Calculated properties

When migration of the sulfur interstitial in niobium trialuminide in I4/mmm (in the fastest direction, nearly isotropic, under 1 bar each of H2S and H2, as if the solution stayed dilute and no compound formed) is calculated with PBEsol + harmonic transition-state theory on rescaled r2SCAN geometries and vibrations (remark: not checked against measurements; reaching this path from the most stable site may cost more), the log₁₀ of the permeability Φ (atoms m⁻¹ s⁻¹) at 100 °C is -43.7, the log₁₀ of the permeability Φ (atoms m⁻¹ s⁻¹) at 400 °C is -15.4 and the log₁₀ of the permeability Φ (atoms m⁻¹ s⁻¹) at 800 °C is -1.9.